Simulation summary

We ran MACE-MPA-0 (machine-learned potential) on AgCu5 in P4/mmm and found that its B0 is 120 GPa.
When K2NaH3F6 in C2/m is calculated with PBEsol, the B0 is 25 GPa.
When W2Ni in I4/mcm is calculated with HSE06, the B0 is 319 GPa.
We ran r2SCAN on marcasite FeTe2 in Pnnm (at 3 GPa) and found that its B0 is 112 GPa.
When Ga2AlPSb2 in Imm2 is calculated with r2SCAN, the B0 is 63 GPa.
When Al3As2Sb in Pmn21 is calculated with PBEsol, the B0 is 65 GPa.
When V5TaIr2 in P-4m2 is calculated with SevenNet-l3i5 (machine-learned potential), the B0 is 238 GPa.
We ran SevenNet-0+D3(BJ) (machine-learned potential) on YNbO4 in F-43m and found that its B0 is 54 GPa.
When Bi2O2Se in I4/mmm (at 10 GPa) is calculated with PBEsol, the B0 is 135 GPa.
When CdSnPAs in R3m is calculated with PBEsol, the B0 is 56 GPa.
We ran SevenNet-l3i5 (machine-learned potential) on Sc2Ni3Pt in R-3m and found that its B0 is 152 GPa.
When KSc2FeO6 in R-3 is calculated with r2SCAN, the B0 is 108 GPa.
When Si4GeSn3 in Pmm2 is calculated with GFN1-xTB (tight binding), the B0 is 72 GPa.
When Ti2N2S in P-3m1 is calculated with PBEsol, the B0 is 182 GPa.
We ran PET-OMat-S (machine-learned potential) on YPd3Al2 in P6/mmm and found that its B0 is 117 GPa.
We ran GFN1-xTB (tight binding) on BeAg2Br4 in I-42m and found that its B0 is 18 GPa.
We ran PBEsol on HfOsIrAl in F-43m and found that its B0 is 243 GPa.
We ran PBEsol on ZrHfZn4 in F-43m and found that its B0 is 121 GPa.
We ran MACE-MPA-0 (machine-learned potential) on MgZr2Sn in I4/mmm and found that its B0 is 96 GPa.
We ran HSE06 on La4Ga2O in I4/mmm and found that its B0 is 60 GPa.
When CdHg2ZnTe4 in Cm is calculated with PBEsol, the B0 is 43 GPa.
We ran PET-OMat-S (machine-learned potential) on CaInAlSe4 in I-4 and found that its B0 is 20 GPa.
We ran PET-MAD-S 1.6 (machine-learned potential) on CsLaO2 in R-3m and found that its B0 is 73 GPa.
We ran PBEsol on Zr2VMoGa2 in P-4m2 and found that its B0 is 156 GPa.